Q: What does HSE06 ΔSCF on r2SCAN geometries give for a Zn atom (neighbours O at 1.96, 1.96 and 1.98 Å; H at 1.62 Å; nearest metal Zn at 2.69 Å; 1.62 Å from the defect) at an O vacancy holding one H (charge +1; as H on metal; the missing O was bonded to 3 In and 1 Zn; nearest metals Zn at 1.9 Å, In at 2.1 Å, In at 2.2 Å, In at 2.8 Å and Zn at 3.0 Å) in amorphous In-Ga-Zn-O (In:Ga:Zn = 5:1:3) (remark: not checked against measurements; a learned potential made the glass; without the cell's charged background, about 0.2 eV higher per unit of positive charge)?
A: The XPS chemical shift ΔE_b of the Zn 2p level relative to its mean in the defect-free film is 0.41 eV.

Q: What does HISS give for a Co_Si center in sinoite (Si2N2O) (total spin moment of 6 μB in the +1 charge state and 5 μB in the 0 charge state)?
A: The mass-weighted lattice relaxation ΔQ between the +1 and 0 charge states is 2.51 amu^½ Å and the maximum ionic displacement between the +1 and 0 charge states is 0.24 Å.

Task: estimate the DD-r2SCAN result for the Y_Hf–W_Hf pair in monoclinic HfO2 [P2_1/c] (ground-state configuration in each charge state) (remark: the supercell may bias an open shell's anisotropy; not checked against measurements).
Answer: minimum eigenvalue of the elastic dipole tensor P(q = -1), electron chemical potential at the VBM (positive for a defect that expands the host) 4.0 eV, elastic dipole P_mid (intermediate eigenvalue, positive for outward expansion of the crystal), charge -1, E_F = VBM 5.4 eV and largest eigenvalue of the defect force-dipole tensor at charge -1, with the Fermi level at the valence band edge (positive when the defect expands the lattice) 10.8 eV

Task: estimate the PBEsol on rescaled r2SCAN geometries result for interstitial O paired with Mn substituting for Cu in CuAl2 [I4/mcm] (structure: θ phase, supercell size: 96 sites) (remark: not checked against measurements; the functionals find different magnetic states; only an order of magnitude, with no vibrational entropy).
Answer: log₁₀ K_eq for the pairing reaction X + Y ⇌ XY at 100 °C (dilute limit, concentrations normalized per host atom) 2.8 and log₁₀ K_eq for the pairing reaction X + Y ⇌ XY at 400 °C (dilute limit, concentrations normalized per host atom) 2.2

Q: What does ωB97M-V/C-PCM//B3LYP-D4 give for the Ga–O bond-breaking reaction of the Ga2O3 model cluster Ga(OH)2(H2O)-OGa(OH)2(H2O) with AcOH in water (extra explicit waters: 3, etchant: 1 M, path: new group binds to the metal first) (remark: this method missed its lab check; the change with temperature is unreliable; the metal has fewer neighbors than in many solids, so may react far more easily than its film; the metal may hold too few waters; ωB97M-V's barriers on metals are below measured ones; forms with a further bridge, which can be much lower, were left out)?
A: The log10 k (Eyring, per bond, k in s⁻¹, 80 °C, 1 M etchant) is 4.1.

Task: estimate the DFT-r2SCAN result for an O atom (bonded to 4 Zn; 3.82 Å from the defect) at an O vacancy (charge 0; the missing O was bonded to 2 Ga and 1 Zn; nearest metals Zn at 1.5 Å, Ga at 1.8 Å, Ga at 2.1 Å, Zn at 3.1 Å and Zn at 3.3 Å) in amorphous In-Ga-Zn-O (In:Ga:Zn = 1:1:2) (remark: such values missed their lab check; a learned potential made the glass; includes a lasting rearrangement of the glass).
Answer: NQCC C_Q for ¹⁷O -2.69 MHz and quadrupolar asymmetry 0.67

Task: estimate the harmonic transition-state theory on r2SCAN+rVV10//rev-vdW-DF2 result for surface Ni(PF3)4 splitting into Ni(PF3)3 and PF3, all adsorbed, on Al/Ni-terminated NiAl(110) precovered with 11.0 H per nm² (slab cell with a surface area of 1.64 nm²) (remark: the same calculation in rev-vdW-DF2 missed its lab check on clean surfaces' barriers; may be too fast, as any rise to the separated fragments isn't counted).
Answer: log10 of the forward rate coefficient in s⁻¹ at 200 °C -2.6, log10 of the forward rate coefficient in s⁻¹ at 300 °C 0.3, log10 of the forward rate coefficient in s⁻¹ at 400 °C 2.3 and log10 of the reactive sticking coefficient at 300 °C, neglecting site blocking by the layer -11.8

Task: estimate the r2SCAN on HSE06 geometries result for an Os_Ti center in tetragonal SrTiO3 [I4/mcm] (charge -1, spin 1/2, about C4h symmetry, nucleus: O with 2 Ti at 1.92 to 1.99 Å and 2 Sr at 2.66 to 2.71 Å, 4.4 Å from the atom with the most spin, mean of 8 alike) (remark: some of the distortion may be the host's own; in a test radical the isotropic part was over 25% off the all-electron value).
Answer: Fermi contact hyperfine coupling a_iso of ¹⁷O -0.30 MHz and electron–nuclear dipolar coupling constant T for ¹⁷O (A∥ = A_iso + 2T) -0.19 MHz

Q: What does LDA on r2SCAN+rVV10 geometries give for a shorted capacitor of polar (Pca21) HfO2 (111) between Ru(0001) electrodes (6 cation planes thick, hcp Ru strained to fit the film, abrupt single-domain model, polarization counted from cubic fluorite, with 1/2 O added for each outermost cation at its top interface, polarized toward the top interface) (remark: not checked against measurements)?
A: The change in the top electron barrier on going from the stoichiometric to the off-stoichiometric interface is 0.42 eV.

Q: What does DFT-HSE06 give for substrate-free 1L h-BN with one adsorbed Fe atom (remark: such values missed their lab check)?
A: The transition level ε(+1/0) measured from the VBM is 1.40 eV, the ε(+1/0) vs. vacuum is -5.17 eV, the transition level ε(0/-1) measured from the VBM is 5.31 eV and the ε(0/-1) vs. vacuum is -1.26 eV.

Q: What does r2SCAN ΔSCF on r2SCAN+rVV10 geometries give for a Si atom (in H2ISi; bonded to 2 H and I, and to N of the surface) of reacted SiH2I2 (split into H2ISi (on Al and N) and I (on Al)) on bare AlN(10-10) (coverage 1.08 per nm²) (remark: its lab check passed, but had no case like this; other products may be lower)?
A: The Si 2p3/2 BE (vs. E_vac of the adsorbate-free surface, one-point calibration to experiment) is 106.36 eV.

Q: What does HSE06-D3(BJ)//r2SCAN+rVV10 give for the ligand transfer F* + HBr → Br* + HF, which hands Br to a top Ga atom (originally bonded to 5 F) on GaF3(01-12) slab at its fivefold-coordinated site (2.01 nm² slab cell) (remark: not checked against measurements)?
A: The E_rxn, isolated reactants to isolated products is -0.32 eV, the final-state energy before desorption, relative to the separated reactants is -1.54 eV and the E_des of the gaseous product is 1.21 eV.

Q: What does RPBE give for C diffusion along the Σ11 (332)[1-10] symmetric tilt grain boundary in bcc Mo (remark: the same calculation in r2SCAN missed its lab check)?
A: The E(substitutional C) − E(most stable C state there) is 2.07 eV and the E(C_i) − E(most stable C state there) is 0.00 eV.

Q: What does r2SCAN on HSE06 geometries give for the Ca_Al–Ca_Al pair in sapphire (Al2O3) (charge -1, spin 1/2, about C1 symmetry, nucleus: Al with 6 O at 1.82 to 1.97 Å, 1.92 Å from the atom with the most spin) (remark: the isotropic part lacks core polarization)?
A: The ²⁷Al isotropic hyperfine coupling constant is -15.7 MHz and the axial part b of the aluminum-27 hyperfine interaction (A∥ = A_iso + 2b) is 0.57 MHz.

Task: estimate the r2SCAN + T-matrix result for interstitial Al in diamond cubic Si [Fd-3m] (charge +2, 1 unpaired electron) (remark: not checked against measurements; leaves out scattering by the defect's spin or reorientation).
Answer: f_res,min from the phonon scattering phase shifts, sharp or broad resonance 7.0 THz

Task: estimate the DFT-r2SCAN result for an In atom (bonded to 5 O; 3.82 Å from the defect) at an O vacancy holding one H (charge -1; as H on metal; the missing O was bonded to 2 In and 1 Ga; nearest metals In at 1.9 Å, In at 2.0 Å, Ga at 2.8 Å, In at 3.4 Å and In at 3.4 Å) in amorphous indium-gallium oxide (2:1 In:Ga) (remark: such values missed their lab check, which had only other elements; a learned potential made the glass; it may ionize in a larger cell; metals trap two of the electrons, and in HSE06 such forms are almost never as stable as charge +1; includes a lasting rearrangement of the glass; the sign means little, as η is near 1).
Answer: nuclear quadrupole interaction constant C_Q(¹¹⁵In) -237 MHz and quadrupolar asymmetry 0.98

Task: estimate the G0W0@ωB97X-D3(BJ)//ωB97X-D3(BJ) result for gaseous PtI4 (name: platinum tetraiodide) (remark: not checked against measurements).
Answer: negative of the energy of occupied level 7 relative to vacuum, counted from the highest, degenerate levels grouped 9.6 eV, negative of the energy of occupied level 8 relative to vacuum, counted from the highest, degenerate levels grouped 9.6 eV, negative of the energy of occupied level 9 relative to vacuum, counted from the highest, degenerate levels grouped 10.2 eV, negative of the energy of occupied level 10 relative to vacuum, counted from the highest, degenerate levels grouped 10.9 eV, negative of the energy of occupied level 11 relative to vacuum, counted from the highest, degenerate levels grouped 11.2 eV and negative of the energy of occupied level 12 relative to vacuum, counted from the highest, degenerate levels grouped 11.4 eV

Task: estimate the HSE06-D3(BJ)//r2SCAN+rVV10 result for the reaction O-SiH(NMe2)(OH)* + H2O → O-SiH(OH)2* + HNMe2 (co-reactant's ligand exchange; following O-H* + SiH(NMe2)3 → O-SiH(NMe2)2* + HNMe2 and then O-SiH(NMe2)2* + H2O → O-SiH(NMe2)(OH)* + HNMe2; the grafted Si is bonded to one O of the surface) on α-cristobalite SiO2(101) slab with 4.9 single Si–OH groups per square nanometer of surface (A_cell = 1.63 nm²).
Answer: calculated E_gap (thin slab, incl. surface states, before reaction) 6.07 eV, position of the slab's highest filled level on the vacuum scale prior to the reaction step -7.20 eV, slab LUMO energy relative to vacuum before the reaction step -1.13 eV, calculated E_gap (thin slab, incl. surface states, TS) 6.98 eV, calculated post-reaction bandgap of the thin slab with surface states included and any volatile product desorbed 7.72 eV and vacuum-referenced highest occupied level of the reacted slab once any volatile product has desorbed -9.15 eV

Task: estimate the harmonic transition-state theory on r2SCAN+rVV10//rev-vdW-DF2 result for AlCl* → Al* + Cl* on Al/Rh-terminated RhAl(110) with 7.9 P/nm² preadsorbed (slab cell with a surface area of 1.01 nm²) (remark: the same calculation in rev-vdW-DF2 missed its lab check on clean surfaces' barriers; the layer has a lower arrangement that the search missed; the barrier may be too high, as the path starts above the reactants' lowest state; the surface itself rearranges; counts from the reactant's rearranged layer; the top may be too high, as its layer is in a higher form than the reactant's; the search may have missed a lower arrangement of the layer).
Answer: log10 γ at 300 °C, γ = reaction probability per gas-surface collision -1.5

Task: estimate the PBEsol on HSE06 geometries result for a Zn_Hf center in HfZrO4 [Pc] (polar orthorhombic phase, Hf and Zr in alternate (001) planes, charge -1, spin 1/2, about C1 symmetry, nucleus: Zr with 7 O at 2.01 to 2.28 Å, 2.28 Å from the atom with the most spin) (remark: this charge is never the stable one; the isotropic part is numerically unsure by about 3 MHz; the isotropic part lacks core polarization).
Answer: isotropic component of the ⁹¹Zr hyperfine tensor 7.18 MHz

Task: estimate the LAK with a full core hole on r2SCAN geometries result for an O atom (neighbours Ga at 1.86 Å (which has 4 O), Ga at 2.01 Å (5 O), Zn at 2.07 Å (4 O), Zn at 2.37 Å (4 O)) in amorphous Ga-Zn oxide (Ga:Zn = 1:2) (defect-free, quenched sample 3, 1 eV broadening, energy scale calibrated to ZnO's measured peak) (remark: such values missed their lab check; a learned potential made the glass).
Answer: leading-edge position of the O K-edge XAS at σ_abs = 0.25 Mb 532.07 eV, normalized first moment of the O K-edge XAS spectrum over 528–548 eV 538.53 eV, O K-edge XAS peak position (1st of 2 peaks) 536.7 eV and O K-edge absorption peak energy (2nd of 2 peaks) 541.2 eV

Q: What does HSE06 on r2SCAN geometries give for an O atom (bonded to 4 In; 2.94 Å from the defect) at an O vacancy holding two H (charge +2; as one H on metal and a hydroxyl; the missing O was bonded to 3 In and 1 Ga; nearest metals Ga at 1.8 Å, In at 2.2 Å, In at 2.5 Å, In at 2.8 Å and In at 3.6 Å) in amorphous In-Ga-Zn oxide (In:Ga:Zn = 10:1:1) (remark: such values missed their lab check; a learned potential made the glass; includes a lasting rearrangement of the glass)?
A: The NQCC C_Q for ¹⁷O is -2.64 MHz.

Q: What does RPBE give for S diffusion along the Σ17 (410)[001] symmetric tilt grain boundary in fcc Cu (remark: the same calculation in r2SCAN missed its lab check)?
A: The E_segr vs the solute in its ground-state site in bulk Cu (<0 = bound) is -0.86 eV.

Task: estimate the PBE0-D3(BJ)//ωB97X-D3(BJ) result for the reactant complex of the gas-phase oxidative addition Cu(acac) + HCl → CuH(acac)Cl (singlet; acac: acetylacetonate) (remark: not checked against measurements).
Answer: ΔH(298 K) relative to separated reactants -55.2 kJ mol⁻¹

Task: estimate the ωB97X-D3(BJ) result for an intermediate of the gas-phase oxidative addition NbHCp2 + SiH4 → NbH2(SiH3)Cp2 (S = 1, with both the original and the newly formed bonds).
Answer: ΔS(298 K, 1 bar) relative to separated reactants -137.7 J/(mol K), H–Si bond length (additional bond between the reactants) 1.73 Å, H-Si Mayer bond order (extra bond between the reactants) 0.42, net Hirshfeld charge on the first reactant moiety 0.19 e and spin density summed over the first reactant's atoms 1.84

Q: What does LAK on r2SCAN geometries give for crystalline InGaZnO4 (R3m) containing 4.9×10²⁰ cm⁻³ of substitutional Hf on 4% of the In positions (Ga and Zn on distinct layers, neutral supercell dopants, host r2SCAN lattice constants, 3m site symmetry, SOC neglected) (remark: not checked against measurements; another form is close in energy, and other methods may prefer it)?
A: The dopant-induced VB edge shift (host-core reference) is 0.000 eV, the spectral weight P_Km(k) of the valence band edge state is 99 %, the VBM weight on Hf is 0.0 %, the doping-induced conduction band edge shift (aligned at the host cores) is 0.018 eV, the retained spectral weight at the conduction band minimum (CBM) is 100 % and the CBM weight on Hf is 0.4 %.

Task: estimate the r2SCAN+rVV10 result for the band of the rock of NH2 bonded to Si (the lower in wavenumber of 2 such; one mode per cell) at the reacting site after the step N-H* + HfCl4 → N-HfCl3* + HCl on a-Si3N4 with NH2 and NH surface densities of 4.3 and 4.3 nm⁻² (1.2 nm² per periodic cell) (remark: not checked against measurements; one small patch, and a learned potential made the glass; the product may have lower forms).
Answer: per-cell infrared absorption intensity for light polarized normal to the surface 0.9 km/mol

Q: What does harmonic transition-state theory on RPBE//rev-vdW-DF2 give for the reaction cyclo[C(CH3)CH2CH2CHCH]* → MeCpH* + H* on Hf/N-terminated HfN(100) (MeCpH: 1-methylcyclopentadiene)?
A: The log10 of the forward rate coefficient in s⁻¹ at 200 °C is 1.9, the log10 of the forward rate coefficient in s⁻¹ at 300 °C is 4.0, the log10 of the forward rate coefficient in s⁻¹ at 400 °C is 5.4 and the log10 of the site-normalized backward rate constant in s⁻¹ at unit coverages, 300 °C is 2.9.

Task: estimate the PBEsol on r2SCAN geometries result for Zr on Ti's site in RuTi [Pm-3m] (remark: not checked against measurements).
Answer: solution energy of Zr relative to bulk Zr and bulk Ti 0.60 eV

Task: estimate the r2SCAN+rVV10 result for the etch step *TiF + *O + HF(g) + H2O(g) → *TiF-F + *O-H + H2O(g), where F is shared with Ti (HF splitting its H-F bond over TiF and O, with H2O as the proton's relay) on fluorinated anatase TiO2(101), with 5.2 terminal F and 5.2 bridging F per nm² (at a site with one Ti that starts bonded to O at 1.86, O at 1.93, O at 1.93, O at 1.96, O at 2.00 and F at 1.98 Å, 1.16 nm² cell).
Answer: outward surface dipole change per cell from before to after the step, with any gas-phase product removed 0.07 e Å

Q: What does HSE06 on r2SCAN geometries give for an O atom (bonded to 3 In; 2.83 Å from the defect) at an O vacancy (charge 0; the missing O was bonded to 4 In; nearest metals In at 1.9 Å, In at 2.0 Å, In at 2.4 Å, In at 2.5 Å and In at 3.6 Å) in In2O3 with an amorphous structure (remark: such values missed their lab check; a learned potential made the glass; it may ionize in a larger cell)?
A: The NQCC C_Q for ¹⁷O is 5.70 MHz.

Task: estimate the optB86b-vdW result for a van der Waals stack of 5 WS2 sheets in the order AbA, BcB, AbA, BaB, AbA (stacking listed bottom to top, anions in uppercase) (remark: not checked against measurements; this method probably binds layers somewhat too strongly).
Answer: interlayer binding energy per interface 25.26 meV/Å²